spinel Mg2GeO4
functional: r²SCAN
theoretical energy band gap: 4.13 eV
lab value: Mg2GeO4 (spinel, Fd-3m): optical gap 5.1 eV (film, spectroscopic ellipsometry)

Zn4PSeSCl (space group Pc, no. 7)
functional: HSE
theoretical energy band gap: 2.73 eV

Ca2Y2Mn2O9 (space group P321, no. 150)
functional: HSE
theoretical energy band gap: 3.88 eV

alpha-GaTe
functional: HSE
theoretical energy band gap: 1.68 eV
lab value: band gap 1.8 eV (layered, 0 K)

Y20Zr9N32 (space group R32, no. 155)
functional: HSE
theoretical energy band gap: 1.56 eV

Ta2WPt (space group P4/nmm, no. 129)
functional: r²SCAN
theoretical energy band gap: 0.00 eV

Ba2Mg2Sb2Te (space group R-3m)
functional: HSE
theoretical energy band gap: 1.52 eV

CuBe2AlTe4 (space group Pmn2_1, no. 31)
functional: HSE06 with spin-orbit coupling
theoretical energy band gap: 1.98 eV

RbLiO (space group P4/nmm, no. 129)
functional: HSE
theoretical energy band gap: 1.75 eV

ThSi (space group Cmcm)
functional: r²SCAN
theoretical energy band gap: 0.00 eV

NaSi19C18H15 (space group P1, no. 1)
functional: HSE
theoretical energy band gap: 2.82 eV

Cs2CuNbTe4 (space group Fddd)
functional: HSE
theoretical energy band gap: 1.39 eV

Ba2Sr3CaMg2Si4O16 (space group P3m1, no. 156)
functional: r2SCAN+rVV10
theoretical energy band gap: 5.75 eV

As6S5 (space group P1, no. 1)
functional: HSE
theoretical energy band gap: 1.94 eV

Mg5InAl9Te20 (space group I-4, no. 82)
functional: HSE
theoretical energy band gap: 2.71 eV

RbNaHo2O4 (space group P-6m2, no. 187)
functional: HSE
remark: 4f levels left out
theoretical energy band gap: 5.37 eV

PdHfS2 (space group P3m1, no. 156)
functional: HSE
theoretical energy band gap: 1.41 eV

KNa2Cu3P2 (space group R-3m, no. 166)
functional: DD-r2SCANH with spin-orbit coupling
theoretical energy band gap: 1.24 eV

Rb2FeSi3O9 (space group P-1, no. 2)
functional: r2SCAN+U
theoretical energy band gap: 0.52 eV

Sr4Sb2Te (space group I-42d)
functional: HSE
theoretical energy band gap: 1.98 eV

Dy2O3 (space group Ia-3, no. 206)
functional: DD-r2SCANH
remark: 4f levels left out
theoretical energy band gap: 6.62 eV
lab value: band gap 4.8 eV

normal spinel Mg2TiO4
functional: GGA-PBEsol
theoretical energy band gap: 4.55 eV

Y2Pt2O7 (space group Fd-3m)
functional: HSE
theoretical energy band gap: 3.15 eV

Th2HfO6 (space group Immm, no. 71)
functional: HSE
theoretical energy band gap: 5.60 eV

Bi3O2S2I (space group I4mm, no. 107)
functional: HSE
theoretical energy band gap: 1.31 eV

Ni5Cu10C2 (space group P3m1, no. 156)
functional: r²SCAN
theoretical energy band gap: 0.00 eV

TiV2MoO10 (space group P2_1, no. 4)
functional: HSE
theoretical energy band gap: 3.24 eV

Ca8Ti7TcO24 (space group P-1)
functional: HSE
theoretical energy band gap: 2.62 eV

AgInZrF8 (space group P-1, no. 2)
functional: HSE
theoretical energy band gap: 4.98 eV

GaAl3Sb2As2 (space group P-4m2)
functional: HSE06 with spin-orbit coupling
theoretical energy band gap: 1.34 eV

Sr2AlAsO6 (space group Fm-3m, no. 225)
functional: HSE
theoretical energy band gap: 3.26 eV

Pd3Hg (space group Cmmm)
functional: r²SCAN
theoretical energy band gap: 0.00 eV